Calculated properties

At the r²SCAN level, VP3 (Pnma) (no spin) shows an average volume per atom of 15.5 Å³/atom. At the r²SCAN+rVV10 level, RbKO (F-43m) shows an average volume per atom of 23.1 Å³/atom.